Simulation summary

| Compound | Symmetry | Theory | Volume in a learned potential, at its own relaxed structure [Å³ per atom] | Formation energy in a learned potential, at its own relaxed structures [eV per atom] | Energy above rivals in a learned potential, at its own relaxed structures [meV per atom] |
|---|---|---|---|---|---|
| Sc2Ti2ON3 | P4/mmm | the learned potential PET-MAD, at its own relaxed structure and not DFT's | 10.33 | -2.305 | 114 |
| La2RuAl | Cmcm | the learned potential PET-MAD, at its own relaxed structure and not DFT's | 24.01 | -0.400 | 77 |
| Sc4MgCo6Ge6 | Im-3m | the learned potential PET-OMATPES, at its own relaxed structure and not DFT's | 14.86 | -0.507 | 47 |
| LaAu3Sn4 | P4/mmm | the learned potential PET-MAD, at its own relaxed structure and not DFT's | 24.69 | -0.347 | 84 |
| Ti6IrP | Pm-3 | the learned potential PET-MAD, at its own relaxed structure and not DFT's | 15.26 | -0.650 | 145 |
| La5MgAl2 | Amm2 | the learned potential PET-MAD, at its own relaxed structure and not DFT's | 29.54 | -0.263 | 27 |
| Na4ThPt6Ge6 | Im-3m | the learned potential PET-MAD, at its own relaxed structure and not DFT's | 19.11 | -0.517 | 153 |
| Li2SrPdBi4 | P4/nmm | the learned potential PET-MAD, at its own relaxed structure and not DFT's | 26.19 | -0.534 | 42 |
| Li6BaPd2 | P6/mmm | the learned potential PET-MAD, at its own relaxed structure and not DFT's | 19.20 | -0.195 | 73 |
| RbIn6 | I4/mmm | the learned potential PET-MAD, at its own relaxed structure and not DFT's | 32.34 | -0.071 | 118 |
| KMo2ReTe3 | P2_1/m | the learned potential PET-MAD, at its own relaxed structure and not DFT's | 26.89 | -0.496 | 37 |
| CaGa2H | P3m1 | the learned potential PET-MAD, at its own relaxed structure and not DFT's | 17.18 | -0.419 | 100 |